DFT results

rev-vdW-DF2 gives an ordered monolayer of the phosphonic acid C11H25O3P (R-PO(OH)2 → RPO3H* + ½ H2, R = undecyl) on bare Co(0001) (3.17 molecules per nm², 1 per cell) (remark: not checked against measurements; uncertain by about 0.2 μB) an adsorption-induced change in the spin magnetic moment of the ferromagnetic slab of 0.1 μB per molecule.